Simulation summary

## OV in Pmmn, temperature: 300, grain: 20
DFT (r2SCAN) results
4ph scattering rate Γ_4ph normalised by the total rate for heat-carrying modes at 300 K (BTE with r2SCAN force constants): 5.9 %
phonon mean free path at which the normalized cumulative κL reaches 0.5 (BTE with r2SCAN, T = 300 K): 53.9 nm

## As37B39GeTe in P3, temperature: 300
DFT (r2SCAN) results
4ph scattering rate Γ_4ph normalised by the total rate for heat-carrying modes at 300 K (BTE with r2SCAN force constants): 17.6 %
phonon mean free path at which the normalized cumulative κL reaches 0.5 (BTE with r2SCAN, T = 300 K): 476.0 nm